DFT-LDA predicts that CuIn₃P₂S₂ (space group P4̄m2) has an elastic stiffness coefficient c44 of 38.43 GPa, a VRH Poisson's ratio of 0.325, a longitudinal acoustic velocity (polycrystalline average) of 4.812 km/s, an aggregate shear-wave velocity V_S of 2.452 km/s and a Debye temperature from elastic constants of 288.7 K.
PET-OMat-S (machine-learned potential) predicts that Ta₂Ti₂GeSi (space group P4mm) has an elastic stiffness coefficient c44 of 85.36 GPa, a VRH Poisson's ratio of 0.291, a longitudinal acoustic velocity (polycrystalline average) of 5.294 km/s, an aggregate shear-wave velocity V_S of 2.876 km/s and a Debye temperature from elastic constants of 378.9 K.
PET-OMat-S (machine-learned potential) gives RbCsMgCl4 (space group I4mm) an elastic stiffness coefficient c44 of 5.63 GPa, a VRH Poisson's ratio of 0.289, a longitudinal acoustic velocity (polycrystalline average) of 3.226 km/s, an aggregate shear-wave velocity V_S of 1.757 km/s and a Debye temperature from elastic constants of 184.9 K.
GGA-PBEsol predicts that CaZnO₂ (space group R3̄m) has an elastic stiffness coefficient c44 of -1.74 GPa.
GGA-PBEsol predicts that NbFeAs (space group F4̄3m) has an elastic stiffness coefficient c44 of 98.76 GPa, a VRH Poisson's ratio of 0.288, a longitudinal acoustic velocity (polycrystalline average) of 6.459 km/s, an aggregate shear-wave velocity V_S of 3.527 km/s and a Debye temperature from elastic constants of 475.9 K.
SevenNet-l3i5 (machine-learned potential) gives Ta₄C₂PS (space group P6̄m2) an elastic stiffness coefficient c44 of 40.30 GPa, a VRH Poisson's ratio of 0.379, a longitudinal acoustic velocity (polycrystalline average) of 4.680 km/s, an aggregate shear-wave velocity V_S of 2.063 km/s and a Debye temperature from elastic constants of 289.2 K.
GGA-PBEsol predicts that CaAg2In (space group Fm-3m) has an elastic stiffness coefficient c44 of 31.38 GPa, a VRH Poisson's ratio of 0.356, a longitudinal acoustic velocity (polycrystalline average) of 3.541 km/s, an aggregate shear-wave velocity V_S of 1.675 km/s and a Debye temperature from elastic constants of 204.1 K.
MACE-MPA-0 (machine-learned potential) predicts that BaSrPtSi (space group R3m) has an elastic stiffness coefficient c44 of 4.10 GPa and a VRH Poisson's ratio of 0.296.
PET-OMat-S (machine-learned potential) gives Co3Ga2Al (space group P4/mmm) an elastic stiffness coefficient c44 of 114.3 GPa, a VRH Poisson's ratio of 0.317, a longitudinal acoustic velocity (polycrystalline average) of 5.779 km/s, an aggregate shear-wave velocity V_S of 2.991 km/s and a Debye temperature from elastic constants of 437.4 K.
PET-OMAD-S (machine-learned potential) gives AuCuInGaTe4 (space group I-4) an elastic stiffness coefficient c44 of 24.45 GPa, a VRH Poisson's ratio of 0.342, a longitudinal acoustic velocity (polycrystalline average) of 3.337 km/s, an aggregate shear-wave velocity V_S of 1.637 km/s and a Debye temperature from elastic constants of 176.7 K.
MACE-MPA-0 (machine-learned potential) gives GaCoF₆ (space group R3̄) an elastic stiffness coefficient c44 of 54.00 GPa, a VRH Poisson's ratio of 0.128, a longitudinal acoustic velocity (polycrystalline average) of 5.123 km/s, an aggregate shear-wave velocity V_S of 3.346 km/s and a Debye temperature from elastic constants of 460.3 K.
MACE-MPA-0 (machine-learned potential) gives BSi₂As (space group I4̄2d) an elastic stiffness coefficient c44 of 61.07 GPa, a VRH Poisson's ratio of 0.267, a Vickers hardness (empirical model) of 6.560 GPa, a longitudinal acoustic velocity (polycrystalline average) of 6.116 km/s, an aggregate shear-wave velocity V_S of 3.449 km/s and a Debye temperature from elastic constants of 452.1 K.
MACE-MPA-0 (machine-learned potential) predicts that MgRh₂Si (space group P4/mmm) has an elastic stiffness coefficient c44 of 65.81 GPa, a VRH Poisson's ratio of 0.320, a longitudinal acoustic velocity (polycrystalline average) of 5.627 km/s, an aggregate shear-wave velocity V_S of 2.896 km/s and a Debye temperature from elastic constants of 402.6 K.
MACE-MPA-0 (machine-learned potential) gives NiAuAgIn (space group I4̄m2) an elastic stiffness coefficient c44 of 40.45 GPa, a VRH Poisson's ratio of 0.391, a longitudinal acoustic velocity (polycrystalline average) of 3.438 km/s, an aggregate shear-wave velocity V_S of 1.455 km/s and a Debye temperature from elastic constants of 191.1 K.
r²SCAN gives chalcopyrite MgSiAs₂ an elastic stiffness coefficient c44 of 47.81 GPa, a VRH Poisson's ratio of 0.289, a longitudinal acoustic velocity (polycrystalline average) of 5.529 km/s, an aggregate shear-wave velocity V_S of 3.013 km/s and a Debye temperature from elastic constants of 349.9 K.
GGA-PBEsol gives FeSi (space group Pm-3m) an elastic stiffness coefficient c44 of 107.5 GPa, a VRH Poisson's ratio of 0.294, a longitudinal acoustic velocity (polycrystalline average) of 7.898 km/s, an aggregate shear-wave velocity V_S of 4.263 km/s and a Debye temperature from elastic constants of 653.2 K. When FeSi (B20, P213) is measured, the Debye temperature is 680 K (from elastic constants).